Calculated properties

ordered ZnTe₀.₂₅Se₀.₂₅S₀.₅ [#111]
functional: Stillinger-Weber (force field)
modulus of rigidity (Hill average): 34.64 GPa
aggregate Young's modulus Y (VRH): 91.02 GPa
highest Γ-point phonon frequency of the simulation cell: 429.5 1/cm
E_mix (ref. Zn₄Te₃Se and Zn₄SeS₃, both P-43m): 27.70 meV atom⁻¹
ν (Hill average): 0.314
polycrystalline longitudinal elastic wave velocity v_l: 5.137 km s⁻¹

rhodium cobalt silicide RhCo₃Si₄ [#146], germanium on the silicon site (Ge(Si)) (next to 6 Co, 1 Rh and 6 Si), 1 in every 16 substituted
functional: PBEsol
remark: doubtful: it includes the strain energy of another functional's geometry
substitutional energy: 0.83 eV